## RbZn3GaS5 (C2)
DFT-HSE06 results
theoretical least direct gap: 3.40 eV

## RbMnN2 (Cmce, No. 64)
DFT-r2SCAN results
largest atomic moment: 1.00 μB
magnetisation: 0.00 T
size of the spin polarisation at Fermi level: 0.00 %
lead of parallel spins over the best other order: -11 meV per magnetic atom

## B9C3N8 (Pm, No. 6)
DFT-r2SCAN results
formation energy: -1.03 eV per atom

## Zn3AlAsSe3 (C2221)
G0W0 from r2SCAN (with r2SCAN's spin-orbit coupling added) results
theoretical least direct gap by G0W0 with spin-orbit coupling: 2.62 eV
theoretical excess of the least direct gap over the band gap by G0W0 with spin-orbit coupling: 0.00 eV